Computed values

SrClF in No. 216 / DFT (r2SCAN) (remark: doubtful: it includes the strain energy of another functional's geometry) / mixing enthalpy with respect to Fm3̄m SrF₂ and Fm3̄m SrCl₂ 203.6 meV/atom
Sr₄Cl₇F in No. 215 / DFT (r2SCAN) (remark: doubtful: it includes the strain energy of another functional's geometry) / mixing enthalpy with respect to Fm3̄m SrF₂ and Fm3̄m SrCl₂ 65.70 meV/atom